Computed values

zinc-blende indium phosphide, complex of the In vacancy and substitutional N on the P site | hybrid DFT (HSE06) (remark: N_P–v_In(+3) can rearrange into a lower defect; the host may rearrange around N_P–v_In(+3); N_P–v_In can rearrange into a lower defect; v_In(0) can rearrange into a lower defect; the host may rearrange around v_In(0); v_In can rearrange into a lower defect) | Eb for Fermi level at the valence band maximum (positive if bound): 2.03 eV
diamond-cubic Ge in Fd-3m, In on Ge's site next to P on Ge's site | hybrid DFT (HSE06) | Eb for Fermi level at the valence band maximum (positive if bound): 0.70 eV | Eb for Fermi level in the middle of the gap (positive if bound): 0.70 eV | Eb for Fermi level at the conduction band minimum (positive if bound): 0.70 eV | Eb for neutral defects (positive if bound): 1.45 eV
baddeleyite (zirconia), complex of substitutional Y on the Zr site and substitutional La on the Zr site | DFT (r2SCAN) | Eb for La_Zr′ + Y_Zr′ → (La_Zr–Y_Zr)′′ (positive if bound): -0.12 eV
IGZO in P2/m, monoclinic, complex of F at an interstitial site and substitutional Al on the Zn site, an ordered alloy | PBE0 (remark: F_i can rearrange into a lower defect) | Eb for Al_Zn• + F_i′ → (Al_Zn–F_i)× (positive if bound): 0.75 eV
alpha-alumina in R-3c, rhombohedral, complex of the Al vacancy and substitutional C on the Al site | DFT (r2SCAN) (remark: v_Al can rearrange into a lower defect) | Eb for C_Al• + V_Al× → (C_Al–V_Al)• (positive if bound): 1.67 eV | Eb for C_Al• + V_Al′ → (C_Al–V_Al)× (positive if bound): 2.04 eV | Eb for C_Al• + V_Al′′ → (C_Al–V_Al)′ (positive if bound): 2.24 eV | Eb for C_Al• + V_Al′′′ → (C_Al–V_Al)′′ (positive if bound): 2.38 eV
monoclinic hafnium oxide in P2_1/c, monoclinic, complex of substitutional Y on the Hf site and substitutional Si on the Hf site | PBE0 | Eb for Si_Hf• + Y_Hf′ → (Si_Hf–Y_Hf)× (positive if bound): 0.74 eV | Eb for Si_Hf× + Y_Hf′ → (Si_Hf–Y_Hf)′ (positive if bound): 0.44 eV
h-boron nitride in P6_3/mmc, hexagonal, complex of substitutional C on the B site and substitutional Be on the B site | hybrid DFT (HSE06) | Eb for Fermi level at the valence band maximum (positive if bound): 0.76 eV | Eb for Fermi level in the middle of the gap (positive if bound): 1.45 eV | Eb for Fermi level at the conduction band minimum (positive if bound): 0.06 eV | Eb for neutral defects (positive if bound): 4.39 eV
zinc-blende AlAs in F-43m, Si on Al's site next to a vacancy of Al | hybrid DFT (HSE06) (remark: Si_Al–v_Al can rearrange into a lower defect; v_Al(+1) can rearrange into a lower defect; v_Al can rearrange into a lower defect) | Eb for Fermi level at the valence band maximum (positive if bound): 0.07 eV
wurtzite gallium nitride in P6_3mc, hexagonal, complex of Li at an interstitial site and substitutional Ca on the Ga site | hybrid DFT (HSE06) | Eb for Fermi level at the valence band maximum (positive if bound): 0.28 eV | Eb for Fermi level in the middle of the gap (positive if bound): 0.52 eV | Eb for Fermi level at the conduction band minimum (positive if bound): 0.52 eV | Eb for neutral defects (positive if bound): 3.23 eV
HZO in Pc, monoclinic, complex of substitutional Ga on the Hf site and substitutional Al on the Zr site, an ordered alloy | DFT (r2SCAN) (remark: some electrons of Al_Zr–Ga_Hf(-4) may be the host's own; the host may rearrange around Al_Zr–Ga_Hf(-4); some electrons of Ga_Hf(-3) may be the host's own; the host may rearrange around Ga_Hf(-3)) | Eb for Al_Zr′ + Ga_Hf′′′ → (Al_Zr–Ga_Hf)′′′′ (positive if bound): -0.12 eV
c-silicon, complex of Ni at an interstitial site and a P substitutional | hybrid DFT (HSE06) | Eb for P_Si• + Ni_i× → (P_Si–Ni_i)• (positive if bound): -0.04 eV | Eb for P_Si• + Ni_i× + e⁻ → (P_Si–Ni_i)× (positive if bound): -0.01 eV
B4 zinc oxide, complex of substitutional Sn on the Zn site and substitutional Ag on the Zn site | PBE0 | Eb for Ag_Zn× + Sn_Zn•• → (Ag_Zn–Sn_Zn)•• (positive if bound): 0.32 eV | Eb for Ag_Zn′ + Sn_Zn•• → (Ag_Zn–Sn_Zn)• (positive if bound): 1.05 eV
A-type lanthanum oxide, complex of substitutional Hf on the La site and substitutional Ge on the La site | DFT (r2SCAN) (remark: the host may rearrange around Ge_La–Hf_La(0)) | Eb for Ge_La′ + Hf_La• → (Ge_La–Hf_La)× (positive if bound): 0.58 eV
β-gallium oxide, complex of substitutional Ti on the Ga site and substitutional Hf on the Ga site | PBE0 | Eb for Hf_Ga• + Ti_Ga• → (Hf_Ga–Ti_Ga)•• (positive if bound): -0.30 eV | Eb for Hf_Ga• + Ti_Ga× → (Hf_Ga–Ti_Ga)• (positive if bound): 0.08 eV
low quartz (silica), complex of substitutional N on the O site and substitutional N on the O site | hybrid DFT (HSE06) | Eb for Fermi level at the conduction band minimum (positive if bound): -0.84 eV
ZrSiO4 in I41/amd, P on Si's site next to a vacancy of Si | PBE0 (remark: P_Si–v_Si can rearrange into a lower defect; v_Si can rearrange into a lower defect) | Eb for P_Si• + V_Si′′′′ → (P_Si–V_Si)′′′ (positive if bound): 1.07 eV
zinc-blende SiGe in F-43m, Ga on Si's site next to Ga on Si's site, an ordered alloy | hybrid DFT (HSE06) | Eb for Ga_Si′ + Ga_Si′ + 2 h⁺ → (Ga_Si–Ga_Si)× (positive if bound): 0.10 eV | Eb for Ga_Si′ + Ga_Si′ + h⁺ → (Ga_Si–Ga_Si)′ (positive if bound): 0.00 eV | Eb for Ga_Si′ + Ga_Si′ → (Ga_Si–Ga_Si)′′ (positive if bound): -0.31 eV
beta-Si3N4 in P63/m, P on Si's site next to Ti on Si's site | DFT (r2SCAN) | Eb for P_Si• + Ti_Si× → (P_Si–Ti_Si)• (positive if bound): 0.19 eV | Eb for P_Si• + Ti_Si′ → (P_Si–Ti_Si)× (positive if bound): 0.95 eV | Eb for P_Si′ + Ti_Si′ → (P_Si–Ti_Si)′′ (positive if bound): 0.20 eV
rutile tin dioxide in P4_2/mnm, tetragonal, complex of substitutional Nb on the Sn site and substitutional N on the O site | PBE0 (remark: N_O–Nb_Sn(+6) may not be converged; the host may rearrange around N_O–Nb_Sn(+6); N_O(+5) can rearrange into a lower defect; N_O(+5) may not be converged; the host may rearrange around N_O(+5)) | Eb for N_O••••• + Nb_Sn• → (N_O–Nb_Sn)•••••• (positive if bound): -0.27 eV
zinc-blende gallium antimonide in F-43m, cubic, complex of substitutional Be on the Ga site and substitutional Be on the Ga site | hybrid DFT (HSE06) | Eb for Be_Ga′ + Be_Ga′ → (Be_Ga–Be_Ga)′′ (positive if bound): -0.26 eV
bixbyite indium oxide in Ia-3, cubic, complex of the O vacancy and substitutional Zn on the In site | hybrid DFT (HSE06) (remark: the host may rearrange around Zn_In(+1)) | Eb for Fermi level at the host's own trapped hole's level (positive if bound): 0.17 eV
bixbyite yttrium oxide, complex of the Y vacancy and substitutional N on the O site | PBE0 | Eb for N_O•••• + V_Y× → (N_O–V_Y)•••• (positive if bound): 4.73 eV | Eb for N_O•• + V_Y× → (N_O–V_Y)•• (positive if bound): 5.57 eV | Eb for N_O•• + V_Y′ → (N_O–V_Y)• (positive if bound): 5.41 eV | Eb for N_O× + V_Y× → (N_O–V_Y)× (positive if bound): 4.47 eV | Eb for N_O× + V_Y′′′ → (N_O–V_Y)′′′ (positive if bound): 0.09 eV
4H-silicon carbide in P6_3mc, hexagonal, complex of the Si vacancy and a C-on-Si antisite | hybrid DFT (HSE06) (remark: C_Si–v_Si can rearrange into a lower defect; v_Si can rearrange into a lower defect) | Eb for C_Si× + V_Si× → (C_Si–V_Si)× (positive if bound): 0.41 eV | Eb for C_Si× + V_Si′ → (C_Si–V_Si)′ (positive if bound): 0.29 eV | Eb for C_Si× + V_Si′′ → (C_Si–V_Si)′′ (positive if bound): 0.32 eV | Eb for C_Si× + V_Si′′′ → (C_Si–V_Si)′′′ (positive if bound): 0.24 eV
α-tin monoxide in P4/nmm, tetragonal, complex of substitutional N on the O site and substitutional N on the O site | DFT (r2SCAN) | Eb for N_O′ + N_O′ → (N_O–N_O)′′ (positive if bound): -0.31 eV